Computed values

cubic Rb2LiFeF6 (space group #225), Sn at the Fe position, 1-in-4 replacement / WC / net μ_spin per cell: 14 μB / largest atomic spin magnetic moment: 3.950 μB
Mg3Ga2GeO8 (space group Cm), neutral Mg-on-Ga antisite (site 2 of 2), 28-atom cell / r²SCAN+rVV10 / net μ_spin per cell: 1 μB / largest atomic spin magnetic moment: 0.482 μB
B2 PdIn, Fe at the Pd position, Fe doping level: 12.5% / DFT-PBEsol (remark: doubtful) / net μ_spin per cell: 1.818 μB
Mg2GeO4 (space group Fd-3m), Ag substituting for Mg, 1 in 16 / DFT-PBEsol / net μ_spin per cell: 1 μB / largest atomic spin magnetic moment: 0.418 μB
GaAlPAs (space group P3m1), Ge substituting for P, 1 in 9 / DFT-HSE06 (remark: doubtful) / net μ_spin per cell: 0.250 μB / largest atomic spin magnetic moment: 0.033 μB
c-BN, Cu at the B position, 1-in-27 replacement / DFT-PBEsol / net μ_spin per cell: 2 μB / largest atomic spin magnetic moment: 0.574 μB
rhombohedral Sr4HgSn2 (space group #166), Bi at the Sn position, 1-in-8 replacement / DFT-r2SCAN (remark: doubtful) / net μ_spin per cell: 1 μB
HfZr2TiS8, neutral S vacancy (site 8 of 8) in a sheet, supercell of 36 atoms / vdW-DF2 (remark: doubtful) / net μ_spin per cell: 0.121 μB / largest atomic spin magnetic moment: 0.061 μB
rhombohedral FrPtF6 (space group #166), Co at the Pt position, 1-in-4 replacement / DFT-HSE06 / net μ_spin per cell: 5 μB / largest atomic spin magnetic moment: 1.686 μB
cubic Bi4Si3O12 (space group #220), Ag at the Si position, 1-in-6 replacement / Hartree-Fock / net μ_spin per cell: 3 μB / largest atomic spin magnetic moment: 0.759 μB
Cu3GaAl2Se6 (space group C2), Co substituting for Al (site 1 of 3), 1 in 8 / DFT-r2SCAN / net μ_spin per cell: 2.004 μB / largest atomic spin magnetic moment: 2.237 μB
Ruddlesden–Popper Ba3Sn2O7, Fe at the Sn position, 1-in-4 replacement / r²SCAN-L / net μ_spin per cell: 4 μB / largest atomic spin magnetic moment: 3.188 μB
cubic FeAl (space group #221), Mo at the Al position, 1-in-16 replacement / DFT-PBEsol (remark: doubtful) / net μ_spin per cell: 8.493 μB
trigonal Ba3ZrFe2O9 (space group #164), S at the O position (next to 2 Fe), S doping level: 11.1% / mBJ / net μ_spin per cell: 8.043 μB / largest atomic spin magnetic moment: 3.562 μB
InAl4BAs6 (space group P3m1), Ti substituting for In, 1 in 4 / DFT-HSE06 (remark: doubtful: the k-mesh, or the interpolation on it, may be too coarse) / net μ_spin per cell: 0.500 μB / largest atomic spin magnetic moment: 0.533 μB
beta-Ga2O3 (space group #12), Ta at the Ga position (4-fold site), 1-in-16 replacement / DFT-r2SCAN (remark: doubtful: the moment doesn't fit the electron count, so bands are partly filled on this k-mesh) / net μ_spin per cell: 0.889 μB / largest atomic spin magnetic moment: 0.379 μB
tetragonal NpSbSe (space group #129), I at the Se position, 1-in-8 replacement / HISS / net μ_spin per cell: 31.55 μB / largest atomic spin magnetic moment: 3.781 μB
monoclinic InGa2P2Sb (space group #8), neutral Ga vacancy (next to 2 P and 2 Sb), supercell of 36 atoms / r²SCAN+D3(BJ)-ATM (remark: doubtful) / net μ_spin per cell: 0.299 μB / largest atomic spin magnetic moment: 0.078 μB
cubic YIrZn4 (space group #216), neutral Ir vacancy, supercell of 24 atoms / B3PW91 (remark: doubtful) / net μ_spin per cell: 0.249 μB / largest atomic spin magnetic moment: 0.018 μB
monoclinic Al2TaNbO8 (space group #5), neutral antisite Ta on the Al sublattice (site 1 of 2), supercell of 24 atoms / PBEsol+SOC (remark: doubtful: the moment doesn't fit the electron count, so bands are partly filled on this k-mesh) / net μ_spin per cell: 1.089 μB / largest atomic spin magnetic moment: 0.539 μB / largest orbital moment magnitude on any atom: 0.025 μB
tetragonal ordered BeS0.5Se0.5 (space group #122), Sb at the S position, 1-in-8 replacement / SOGGA11 (remark: doubtful) / net μ_spin per cell: 0.333 μB / largest atomic spin magnetic moment: 0.070 μB
trigonal In2Ga6N7As (space group #156), neutral In vacancy (site 1 of 2), supercell of 48 atoms / WC (remark: doubtful: the moment doesn't fit the electron count, so bands are partly filled on this k-mesh) / net μ_spin per cell: 1.789 μB / largest atomic spin magnetic moment: 0.216 μB
monoclinic Co5Ni3Cu2 (space group #6), neutral Cu vacancy (next to 6 Co, 2 Cu and 4 Ni), supercell of 40 atoms / DFT-r2SCAN (remark: doubtful) / net μ_spin per cell: 45.94 μB
trigonal NiRe2O8 (space group #164), W at the Re position, 1-in-6 replacement / rVV10 (remark: doubtful: the cell isn't fully relaxed) / net μ_spin per cell: 7 μB / largest atomic spin magnetic moment: 1.728 μB